Relaxed structures from a DFT study of Ta substituting for Cu at the Σ5 (310)[001] symmetric tilt grain boundary in θ-CuAl2

They can include metastable forms and reference structures, such as a clean host or a free molecule. Learned potentials proposed many of the starting structures, and made any amorphous part.

A slab (112 Al, 55 Cu and 1 Ta atoms), relaxed in r2SCAN with the first 28 atoms held:
168
Lattice="9.5995 0 0 -2.3999 9.4891 0 0 0 38.23" pbc="T T F"
Cu -1.171 4.779 16.171
Cu 1.175 4.779 16.171
Cu 3.628 4.779 16.171
Cu 5.974 4.779 16.171
Al 2.402 2.585 16.505
Al 7.201 2.585 16.505
Al 0.002 8.845 16.641
Al 4.801 8.845 16.641
Al 0.002 6.408 18.136
Al 4.801 6.408 18.136
Cu 1.198 1.093 18.152
Cu 3.605 1.093 18.152
Cu 5.998 1.093 18.152
Cu 8.405 1.093 18.152
Al 0.002 3.423 18.158
Al 4.801 3.423 18.158
Al 2.402 5.254 18.166
Al 7.201 5.254 18.166
Al 2.402 8.339 18.163
Al 7.201 8.339 18.163
Al 0.002 8.835 19.67
Al 4.801 8.835 19.67
Al 2.402 2.576 19.808
Al 7.201 2.576 19.808
Cu -1.171 4.767 20.154
Cu 1.176 4.767 20.154
Cu 3.628 4.767 20.154
Cu 5.975 4.767 20.154
Al 7.087 0.472 6.271
Al 0.066 9.162 6.32
Al 8.988 2.331 6.351
Al 4.943 7.022 6.473
Al 0.46 6.551 6.57
Cu 6.011 4.752 6.744
Cu -1.17 4.715 6.781
Cu 3.64 4.795 6.751
Al 4.879 2.56 7.027
Cu 1.16 4.138 6.956
Al 7.025 8.77 7.013
Al 2.583 8.587 7.079
Ta 1.218 1.289 8.103
Al 7.218 6.372 8.242
Al 7.231 3.218 8.366
Al 2.471 6.231 8.383
Cu 3.678 0.889 8.468
Cu 6.022 0.939 8.605
Cu 8.353 0.996 8.6
Al 2.74 3.381 8.608
Al -0.023 8.21 8.87
Al 4.812 8.227 8.94
Al -0.019 5.057 9.043
Al 4.889 5.058 9.014
Al 7.287 9.014 10.126
Al -0.017 2.57 10.208
Al 4.885 2.561 10.167
Al 2.401 8.919 10.244
Cu -1.204 6.724 10.541
Cu 1.194 6.727 10.543
Cu 6.033 6.721 10.535
Cu 3.629 6.707 10.576
Al 2.359 1.275 10.705
Al 7.236 4.441 10.752
Al 7.208 1.197 10.886
Al 2.418 4.548 10.959
Al -0.024 5.13 12.147
Al 4.803 8.313 12.127
Al -0.004 8.385 12.076
Al 4.832 5.141 12.182
Cu 3.604 2.839 12.38
Cu 1.206 2.882 12.43
Cu 6.01 2.893 12.406
Cu 8.405 2.875 12.418
Al -0.001 0.625 12.642
Al 4.815 0.629 12.666
Al 2.402 6.972 12.784
Al 7.217 6.97 12.781
Al 7.202 4.542 13.947
Al 2.404 4.528 13.951
Al 7.206 1.345 14.071
Al 2.407 1.355 14.067
Cu 1.195 8.601 14.348
Cu -1.194 8.618 14.351
Cu 3.601 8.605 14.377
Cu 6.002 8.606 14.354
Al -0.009 6.346 14.541
Al 0.004 3.155 14.637
Al 4.805 3.151 14.623
Al 4.802 6.35 14.554
Al 0 0.766 15.909
Al 4.794 0.767 15.906
Al 2.393 6.987 15.89
Al 7.204 6.991 15.883
Al 0.001 0.749 20.406
Al 4.8 0.748 20.407
Al 2.402 6.972 20.433
Al 7.201 6.971 20.433
Al 0.006 3.139 21.677
Al 4.806 3.139 21.677
Al 0.002 6.32 21.791
Al 4.802 6.32 21.793
Cu -1.193 8.58 21.954
Cu 1.2 8.58 21.958
Cu 3.607 8.581 21.954
Cu 6 8.58 21.956
Al 2.404 1.327 22.242
Al 7.204 1.327 22.244
Al 2.403 4.529 22.381
Al 7.203 4.528 22.38
Al 0.006 0.617 23.63
Al 4.806 0.617 23.631
Al 2.411 6.955 23.565
Al 7.21 6.955 23.565
Cu 1.208 2.859 23.893
Cu 3.605 2.863 23.893
Cu 6.008 2.86 23.894
Cu 8.405 2.862 23.892
Al 0.007 5.107 24.183
Al 4.807 5.108 24.185
Al 0.005 8.299 24.217
Al 4.806 8.299 24.217
Al 2.411 1.219 25.434
Al 7.211 1.219 25.434
Al 2.409 4.425 25.535
Al 7.209 4.425 25.536
Cu -1.187 6.676 25.813
Cu 1.21 6.674 25.809
Cu 3.612 6.675 25.814
Cu 6.01 6.675 25.81
Al 0.009 2.602 26.122
Al 4.81 2.603 26.123
Al 2.412 8.915 26.051
Al 7.212 8.915 26.051
Al 0.013 5.012 27.339
Al 4.814 5.013 27.339
Al 0.015 8.229 27.452
Al 4.814 8.23 27.452
Cu 1.218 0.978 27.673
Cu 3.609 0.978 27.67
Cu 6.017 0.979 27.672
Cu 8.409 0.978 27.671
Al 2.41 3.211 27.944
Al 7.21 3.212 27.945
Al 2.41 6.377 28.047
Al 7.209 6.377 28.047
Al 0.011 2.526 29.248
Al 4.81 2.526 29.247
Al 2.417 8.837 29.191
Al 7.217 8.837 29.192
Cu -1.184 4.749 29.588
Cu 1.207 4.748 29.588
Cu 3.616 4.748 29.589
Cu 6.006 4.749 29.589
Al 2.414 0.633 29.933
Al 7.214 0.631 29.932
Al 0.01 6.983 29.865
Al 4.81 6.983 29.866
Al 2.41 6.388 31.03
Al 7.21 6.388 31.031
Al 2.415 3.052 31.092
Al 7.215 3.051 31.09
Cu -1.197 8.52 31.422
Cu 1.223 8.521 31.419
Cu 3.602 8.52 31.422
Cu 6.023 8.521 31.42
Al 0.015 1.2 31.634
Al 4.815 1.199 31.633
Al 0.016 3.916 31.706
Al 4.817 3.914 31.705

A slab (112 Al, 55 Cu and 1 Ta atoms), relaxed in r2SCAN with the first 28 atoms held:
168
Lattice="9.5995 0 0 -2.3999 9.4891 0 0 0 38.23" pbc="T T F"
Cu -1.171 4.779 16.171
Cu 1.175 4.779 16.171
Cu 3.628 4.779 16.171
Cu 5.974 4.779 16.171
Al 2.402 2.585 16.505
Al 7.201 2.585 16.505
Al 0.002 8.845 16.641
Al 4.801 8.845 16.641
Al 0.002 6.408 18.136
Al 4.801 6.408 18.136
Cu 1.198 1.093 18.152
Cu 3.605 1.093 18.152
Cu 5.998 1.093 18.152
Cu 8.405 1.093 18.152
Al 0.002 3.423 18.158
Al 4.801 3.423 18.158
Al 2.402 5.254 18.166
Al 7.201 5.254 18.166
Al 2.402 8.339 18.163
Al 7.201 8.339 18.163
Al 0.002 8.835 19.67
Al 4.801 8.835 19.67
Al 2.402 2.576 19.808
Al 7.201 2.576 19.808
Cu -1.171 4.767 20.154
Cu 1.176 4.767 20.154
Cu 3.628 4.767 20.154
Cu 5.975 4.767 20.154
Al 2.412 0.141 6.515
Al 7.211 0.141 6.515
Al 0.006 6.917 6.588
Al 4.806 6.917 6.589
Cu -1.18 4.748 6.793
Cu 1.2 4.75 6.791
Cu 3.62 4.748 6.793
Cu 5.999 4.749 6.791
Al 2.413 8.763 7.136
Al 7.212 8.763 7.136
Al 0.01 2.617 7.183
Al 4.809 2.615 7.182
Al 2.408 3.213 8.349
Al 7.208 3.213 8.349
Al 2.411 6.343 8.288
Al 7.211 6.343 8.287
Cu 1.213 0.978 8.627
Cu 3.604 0.977 8.627
Cu 6.013 0.978 8.627
Cu 8.404 0.978 8.627
Al 0.014 5.064 9.023
Al 4.814 5.064 9.023
Al 0.01 8.246 8.974
Al 4.811 8.247 8.975
Al 0.003 2.602 10.167
Al 4.803 2.601 10.166
Al 2.41 8.93 10.274
Al 7.21 8.93 10.276
Cu -1.191 6.697 10.546
Cu 1.216 6.698 10.548
Cu 3.609 6.697 10.546
Cu 6.015 6.697 10.548
Al 2.411 4.451 10.76
Al 7.211 4.45 10.759
Al 2.406 1.223 10.88
Al 7.205 1.223 10.879
Al 0.006 5.127 12.143
Al 4.807 5.126 12.142
Al 0.007 8.323 12.116
Al 4.808 8.322 12.115
Cu 1.204 2.885 12.4
Cu 3.602 2.884 12.403
Cu 6.005 2.884 12.401
Cu 8.401 2.884 12.404
Al 0.003 0.636 12.69
Al 4.803 0.636 12.688
Al 2.41 6.973 12.778
Al 7.211 6.973 12.779
Al 2.4 4.538 13.942
Al 7.199 4.538 13.943
Al 2.402 1.349 14.063
Al 7.202 1.349 14.066
Cu -1.193 8.602 14.37
Cu 1.2 8.599 14.368
Cu 3.605 8.6 14.368
Cu 5.999 8.598 14.369
Al 0.001 6.339 14.54
Al 4.803 6.338 14.539
Al 0.002 3.155 14.628
Al 4.801 3.155 14.628
Al -0.002 0.768 15.909
Al 4.799 0.769 15.908
Al 2.401 6.984 15.894
Al 7.201 6.985 15.893
Al 4.8 0.745 20.404
Al 0 0.751 20.409
Al 2.401 6.971 20.432
Al 7.202 6.974 20.434
Al 0 3.14 21.683
Al 4.802 3.139 21.673
Al 0.002 6.32 21.791
Al 4.799 6.321 21.791
Cu -1.193 8.577 21.964
Cu 1.199 8.574 21.959
Cu 3.603 8.581 21.956
Cu 5.998 8.58 21.953
Al 2.397 1.325 22.243
Al 7.199 1.33 22.243
Al 2.401 4.531 22.378
Al 7.198 4.535 22.385
Al -0.001 0.624 23.614
Al 4.801 0.62 23.62
Al 2.418 6.948 23.574
Al 7.214 6.951 23.579
Cu 1.195 2.87 23.894
Cu 3.599 2.862 23.875
Cu 6.002 2.865 23.894
Cu 8.396 2.87 23.908
Al 0.012 5.114 24.186
Al 4.811 5.115 24.181
Al 0.019 8.259 24.234
Al 4.813 8.295 24.216
Al 2.384 1.214 25.392
Al 7.2 1.215 25.419
Al 2.417 4.418 25.523
Al 7.208 4.426 25.555
Cu 1.23 6.638 25.848
Cu 3.613 6.67 25.816
Cu 6.032 6.692 25.808
Cu -1.149 6.624 25.858
Al 2.386 8.901 26.022
Al 7.213 8.898 26.019
Al -0.006 2.65 26.14
Al 4.775 2.625 26.106
Al 4.885 5.056 27.284
Al 4.789 8.275 27.382
Al 0.029 8.172 27.496
Cu 1.172 0.913 27.613
Cu 3.582 0.985 27.589
Cu 5.986 1.004 27.621
Al 0.09 4.982 27.605
Cu 8.38 1.032 27.673
Al 2.295 3.202 27.915
Al 7.234 3.259 28.002
Al 7.283 6.354 28.047
Al 2.36 6.376 28.137
Al 4.771 2.547 29.184
Al 7.102 8.838 29.151
Al 2.427 8.875 29.191
Cu 3.707 4.827 29.394
Al -0.081 2.283 29.498
Cu 6.022 4.841 29.591
Al 2.455 0.674 29.72
Cu 8.398 4.729 29.82
Al 4.724 7.082 29.799
Al 7.082 0.792 29.922
Al 0.121 6.959 29.98
Ta 1.391 4.412 30.227
Al 7.222 6.628 30.9
Al 6.674 3.177 31.263
Al 2.452 6.55 31.322
Cu 5.88 8.506 31.39
Cu -1.335 8.993 31.398
Al 3.846 3.734 31.533
Cu 1.102 8.72 31.457
Cu 3.528 8.681 31.461
Al 4.726 1.296 31.678
Al 1.702 2.036 31.85
Al -0.417 3.722 32.038
Al 8.688 1.165 32.153

A slab (112 Al and 56 Cu atoms), relaxed in r2SCAN with the first 28 atoms held:
168
Lattice="9.5995 0 0 -2.3999 9.4891 0 0 0 38.23" pbc="T T F"
Cu -1.171 4.779 16.171
Cu 1.175 4.779 16.171
Cu 3.628 4.779 16.171
Cu 5.974 4.779 16.171
Al 2.402 2.585 16.505
Al 7.201 2.585 16.505
Al 0.002 8.845 16.641
Al 4.801 8.845 16.641
Al 0.002 6.408 18.136
Al 4.801 6.408 18.136
Cu 1.198 1.093 18.152
Cu 3.605 1.093 18.152
Cu 5.998 1.093 18.152
Cu 8.405 1.093 18.152
Al 0.002 3.423 18.158
Al 4.801 3.423 18.158
Al 2.402 5.254 18.166
Al 7.201 5.254 18.166
Al 2.402 8.339 18.163
Al 7.201 8.339 18.163
Al 0.002 8.835 19.67
Al 4.801 8.835 19.67
Al 2.402 2.576 19.808
Al 7.201 2.576 19.808
Cu -1.171 4.767 20.154
Cu 1.176 4.767 20.154
Cu 3.628 4.767 20.154
Cu 5.975 4.767 20.154
Al 2.406 0.14 6.518
Al 7.206 0.142 6.516
Al -0.005 6.917 6.592
Al 4.794 6.918 6.588
Cu -1.187 4.748 6.792
Cu 3.613 4.748 6.792
Cu 1.194 4.751 6.791
Cu 5.993 4.751 6.79
Al 2.408 8.763 7.138
Al 7.207 8.763 7.138
Al 0.004 2.618 7.185
Al 4.805 2.617 7.183
Al 2.403 3.214 8.348
Al 7.202 3.215 8.348
Al 2.406 6.343 8.288
Al 7.205 6.342 8.288
Cu 1.209 0.979 8.627
Cu 3.6 0.978 8.627
Cu 6.009 0.979 8.628
Cu 8.399 0.979 8.628
Al 0.009 5.065 9.023
Al 4.809 5.064 9.022
Al 0.006 8.248 8.977
Al 4.806 8.248 8.975
Al 0 2.603 10.167
Al 4.799 2.603 10.166
Al 2.406 8.931 10.276
Al 7.206 8.931 10.276
Cu -1.194 6.698 10.548
Cu 1.212 6.698 10.548
Cu 3.605 6.698 10.547
Cu 6.012 6.698 10.547
Al 2.408 4.45 10.758
Al 7.208 4.451 10.759
Al 2.402 1.225 10.88
Al 7.203 1.224 10.881
Al 0.004 5.127 12.143
Al 4.803 5.127 12.142
Al 0.005 8.324 12.116
Al 4.805 8.323 12.116
Cu 1.203 2.885 12.4
Cu 3.6 2.885 12.404
Cu 6.003 2.885 12.399
Cu 8.4 2.885 12.403
Al 0.003 0.637 12.689
Al 4.802 0.637 12.69
Al 2.408 6.975 12.778
Al 7.209 6.974 12.779
Al 2.399 4.54 13.942
Al 7.198 4.539 13.942
Al 2.403 1.35 14.066
Al 7.201 1.35 14.063
Cu -1.195 8.602 14.37
Cu 1.2 8.599 14.369
Cu 3.605 8.602 14.37
Cu 5.999 8.6 14.368
Al 0.002 6.339 14.54
Al 4.802 6.339 14.539
Al 0.001 3.156 14.627
Al 4.801 3.156 14.627
Al -0.002 0.77 15.908
Al 4.798 0.771 15.907
Al 2.401 6.983 15.893
Al 7.201 6.984 15.892
Al 4.798 0.75 20.405
Al 0.002 0.752 20.407
Al 2.4 6.973 20.435
Al 7.199 6.973 20.433
Al 0.002 3.141 21.682
Al 4.803 3.138 21.677
Al 0.001 6.321 21.79
Al 4.8 6.325 21.784
Cu -1.194 8.58 21.951
Cu 1.2 8.583 21.961
Cu 3.605 8.583 21.951
Cu 5.998 8.584 21.956
Al 2.4 1.328 22.246
Al 7.204 1.329 22.241
Al 2.401 4.529 22.381
Al 7.199 4.532 22.383
Al 0.003 0.619 23.624
Al 4.806 0.62 23.628
Al 2.408 6.954 23.562
Al 7.204 6.957 23.559
Cu 1.205 2.862 23.896
Cu 3.603 2.863 23.897
Cu 6.002 2.862 23.892
Cu 8.402 2.865 23.899
Al 0.007 5.108 24.185
Al 4.802 5.114 24.174
Al 0.002 8.298 24.21
Al 4.804 8.294 24.217
Al 2.405 1.217 25.427
Al 7.206 1.218 25.424
Al 2.408 4.432 25.527
Al 7.205 4.432 25.524
Cu -1.188 6.679 25.804
Cu 1.208 6.681 25.805
Cu 3.606 6.67 25.813
Cu 6.011 6.675 25.799
Al 2.411 8.913 26.042
Al 7.211 8.913 26.047
Al 0.002 2.611 26.125
Al 4.81 2.618 26.129
Al 0.025 5.028 27.335
Al 4.815 5.03 27.358
Al 4.816 8.215 27.448
Al 0.009 8.232 27.456
Cu 1.205 0.992 27.652
Cu 3.611 0.987 27.658
Cu 6.017 0.966 27.661
Cu 8.405 0.981 27.677
Al 2.421 3.228 27.936
Al 7.219 3.219 27.927
Al 7.197 6.38 28.027
Al 2.418 6.375 28.05
Al 2.381 8.824 29.191
Al 7.209 8.835 29.183
Al 4.835 2.507 29.253
Al 0.013 2.586 29.26
Cu 3.619 4.708 29.648
Cu 6.027 4.727 29.583
Cu -1.173 4.783 29.552
Cu 1.204 4.773 29.579
Al 2.389 0.636 29.829
Al 4.792 6.933 29.835
Al 7.192 0.594 29.896
Al 0.004 6.997 29.892
Al 2.385 6.42 31.008
Al 7.213 6.399 30.989
Al 2.273 3.122 31.065
Al 7.37 3.074 31.053
Cu 3.601 8.484 31.387
Cu 5.982 8.466 31.375
Cu -1.233 8.566 31.457
Cu 1.203 8.598 31.485
Al -0.188 1.214 31.602
Al 4.972 1.194 31.644
Al 4.877 3.847 31.695
Al 2.342 0.984 32.549

A slab (112 Al, 55 Cu and 1 Ta atoms), relaxed in r2SCAN with the first 28 atoms held:
168
Lattice="9.5995 0 0 -2.3999 9.4891 0 0 0 38.23" pbc="T T F"
Cu -1.171 4.779 16.171
Cu 1.175 4.779 16.171
Cu 3.628 4.779 16.171
Cu 5.974 4.779 16.171
Al 2.402 2.585 16.505
Al 7.201 2.585 16.505
Al 0.002 8.845 16.641
Al 4.801 8.845 16.641
Al 0.002 6.408 18.136
Al 4.801 6.408 18.136
Cu 1.198 1.093 18.152
Cu 3.605 1.093 18.152
Cu 5.998 1.093 18.152
Cu 8.405 1.093 18.152
Al 0.002 3.423 18.158
Al 4.801 3.423 18.158
Al 2.402 5.254 18.166
Al 7.201 5.254 18.166
Al 2.402 8.339 18.163
Al 7.201 8.339 18.163
Al 0.002 8.835 19.67
Al 4.801 8.835 19.67
Al 2.402 2.576 19.808
Al 7.201 2.576 19.808
Cu -1.171 4.767 20.154
Cu 1.176 4.767 20.154
Cu 3.628 4.767 20.154
Cu 5.975 4.767 20.154
Ta 1.252 4.775 6.325
Al 7.182 0.04 6.503
Al 2.363 0.663 6.488
Al -0.064 7.138 6.512
Al 4.748 6.864 6.554
Cu 3.673 4.733 6.82
Cu 6.013 4.717 6.83
Cu 8.393 4.74 6.793
Al 0.055 2.47 6.983
Al 2.262 8.882 7.042
Al 4.719 2.555 7.103
Al 7.309 8.842 7.089
Al 2.363 6.403 8.221
Al 7.212 6.393 8.247
Al 7.204 3.159 8.307
Al 2.301 3.269 8.351
Cu 5.985 0.961 8.596
Cu 8.388 0.968 8.577
Cu 1.184 0.997 8.736
Cu 3.574 1.028 8.712
Al 0.11 5.068 8.859
Al 4.79 8.214 8.937
Al 4.8 5.061 9.039
Al -0.01 8.303 8.974
Al -0.022 2.649 10.166
Al 4.803 2.611 10.177
Al 2.408 8.931 10.273
Al 7.177 8.918 10.279
Cu -1.18 6.668 10.493
Cu 1.206 6.704 10.528
Cu 3.591 6.694 10.523
Cu 6.019 6.692 10.525
Al 7.217 4.44 10.723
Al 2.397 4.454 10.777
Al 2.389 1.232 10.932
Al 7.197 1.226 10.861
Al -0.001 5.142 12.141
Al 4.812 5.146 12.148
Al 0.009 8.301 12.116
Al 4.806 8.318 12.095
Cu 1.199 2.901 12.426
Cu 3.6 2.898 12.412
Cu 6.005 2.895 12.399
Cu 8.398 2.888 12.394
Al 0 0.643 12.684
Al 4.805 0.647 12.689
Al 2.411 6.976 12.765
Al 7.212 6.971 12.753
Al 2.399 4.549 13.948
Al 7.201 4.545 13.938
Al 2.398 1.351 14.066
Al 7.204 1.357 14.062
Cu -1.196 8.599 14.358
Cu 1.201 8.6 14.369
Cu 3.606 8.606 14.356
Cu 5.999 8.603 14.363
Al 0.001 6.342 14.545
Al 4.799 6.344 14.543
Al -0.001 3.155 14.633
Al 4.801 3.154 14.63
Al 0.001 0.766 15.909
Al 4.798 0.769 15.908
Al 2.403 6.985 15.89
Al 7.199 6.986 15.89
Al 0 0.748 20.407
Al 4.799 0.747 20.406
Al 2.402 6.971 20.432
Al 7.2 6.971 20.433
Al 0.005 3.139 21.676
Al 4.805 3.138 21.675
Al 0.002 6.319 21.791
Al 4.801 6.32 21.791
Cu -1.194 8.579 21.955
Cu 1.199 8.579 21.956
Cu 3.606 8.58 21.954
Cu 5.999 8.58 21.957
Al 2.403 1.325 22.243
Al 7.203 1.327 22.243
Al 2.401 4.529 22.381
Al 7.201 4.529 22.381
Al 0.004 0.616 23.629
Al 4.804 0.616 23.63
Al 2.409 6.953 23.565
Al 7.208 6.953 23.566
Cu 1.207 2.858 23.893
Cu 3.604 2.861 23.892
Cu 6.007 2.858 23.892
Cu 8.404 2.862 23.893
Al 0.007 5.106 24.183
Al 4.806 5.106 24.183
Al 0.005 8.297 24.218
Al 4.804 8.297 24.217
Al 2.411 1.218 25.434
Al 7.21 1.218 25.432
Al 2.408 4.423 25.535
Al 7.207 4.424 25.535
Cu -1.189 6.673 25.812
Cu 1.209 6.673 25.808
Cu 3.611 6.673 25.813
Cu 6.009 6.673 25.809
Al 2.41 8.913 26.049
Al 7.211 8.913 26.049
Al 0.009 2.601 26.123
Al 4.809 2.601 26.122
Al 0.013 5.012 27.339
Al 4.812 5.011 27.338
Al 0.015 8.228 27.449
Al 4.814 8.227 27.45
Cu 1.217 0.976 27.671
Cu 3.609 0.976 27.67
Cu 6.017 0.976 27.67
Cu 8.409 0.976 27.669
Al 2.409 3.209 27.943
Al 7.209 3.21 27.942
Al 2.408 6.374 28.046
Al 7.208 6.375 28.046
Al 0.009 2.524 29.246
Al 4.809 2.525 29.245
Al 2.417 8.835 29.19
Al 7.216 8.835 29.19
Cu -1.184 4.746 29.588
Cu 1.206 4.746 29.588
Cu 3.615 4.746 29.588
Cu 6.006 4.746 29.587
Al 2.413 0.629 29.931
Al 7.214 0.628 29.931
Al 0.011 6.981 29.863
Al 4.81 6.981 29.864
Al 2.41 6.386 31.029
Al 7.21 6.387 31.026
Al 2.415 3.048 31.088
Al 7.214 3.048 31.087
Cu -1.198 8.518 31.419
Cu 1.223 8.519 31.418
Cu 3.602 8.518 31.42
Cu 6.022 8.519 31.419
Al 0.013 1.196 31.632
Al 4.814 1.196 31.631
Al 0.016 3.911 31.703
Al 4.816 3.911 31.703
